Computed values

Compound & Space group & Method & Remark & Result & experiment \\
\hline
Ca3Ge4 & P63/m & r²SCAN & - & calculated direct band gap 0.53 eV & - \\
CsNa2Y2(BO3)(PO4)2 & Cmcm & r²SCAN & - & calculated direct band gap 5.70 eV & - \\
Rb3CoO2 & Pnma & r²SCAN & - & calculated direct band gap 1.45 eV & - \\
C2H7ClN4O4S & P-1 & HSE06 & - & calculated direct band gap 4.47 eV; calculated band gap with SOC 4.46 eV & - \\
Na2FeTeO6 & R3 & HSE06 & - & calculated direct band gap 1.67 eV; calculated band gap with SOC 1.55 eV & - \\
RbSb(SO4)2 & R32 & HSE06 & - & calculated direct band gap 5.23 eV; calculated band gap with SOC 4.90 eV; calculated smallest same-k valence-to-conduction gap with SOC 4.94 eV & - \\
Sr3SeO6 & P21/c & HSE06 & - & calculated direct band gap 4.82 eV; calculated band gap with SOC 4.75 eV & - \\
TlPmMgBr6 & P-31c & r2SCAN+rVV10 & 4f levels left out & calculated direct band gap 3.75 eV; calculated band gap with SOC 3.68 eV; calculated smallest same-k valence-to-conduction gap with SOC 3.68 eV & - \\
Cs3PrEr2Te6 & C2/m & r2SCAN+rVV10 & 4f levels left out & calculated direct band gap 2.08 eV; calculated band gap with SOC 1.22 eV; calculated smallest same-k valence-to-conduction gap with SOC 1.95 eV & - \\
rhodium diarsenide & P21/c & HSE06 & - & calculated direct band gap 0.76 eV; calculated band gap with SOC 0.69 eV & optical gap = 1.15 eV (powder, 298 K, diffuse reflectance), optical gap = 1.15 eV (300 K, direct) \\
CsTlO2 & R-3m & HSE06 & - & calculated direct band gap 2.28 eV; calculated band gap with SOC 2.09 eV; calculated smallest same-k valence-to-conduction gap with SOC 2.24 eV & - \\
LiSi2As3 & Cc & HSE06 & - & calculated direct band gap 1.45 eV; calculated band gap with SOC 1.19 eV & - \\